Simulation summary

PBE0 run on SnF4 in I4/mmm finished: theoretical band gap Eg = 6.03 eV
MACE-MPA-0 (machine-learned potential) run on (11-20)-oriented CaTiO2Te surface in P3m1, 5.5 Å film finished: surface energy per unit area = 0.28 J m⁻²
DFT-PBE run on KNa2Nb3O9 in P3m1 finished: alloy formation enthalpy from the R3m parent compounds KNbO3 and NaNbO3 = 2.446 meV/atom
PET-MAD-S 1.6+D3(BJ) (machine-learned potential) run on SnGeSSe3 in Pm, two-dimensional structure, 1 layer finished: cleavage energy Ecl = 0.33 J m⁻²
DFT-PBEsol run on (100)-oriented FeB-type TiSi surface, 9.7 Å film finished: surface energy per unit area = 2.60 J m⁻²
PET-OMAD-S+D3(BJ) (machine-learned potential) run on WMoSTeSe2 in Pm finished: average volume per atom = 19.4 Å3/atom
PBE+D3(BJ) run on 3R-MoS2, neutral S vacancy defect (site 2 of 2), under +1.5% of biaxial strain in the (0001) plane, 36-atom cell finished: theoretical largest eigenvalue gap in the neighborhood of the Fermi level = 0.317 eV, theoretical highest occupied to lowest unoccupied eigenvalue gap = 0.214 eV
DFT-r2SCAN run on (100)-oriented BaZnPF surface in P4/nmm, 8.3 Å film (remark: doubtful: it includes the strain energy of another functional's geometry) finished: surface energy per unit area = 0.67 J m⁻²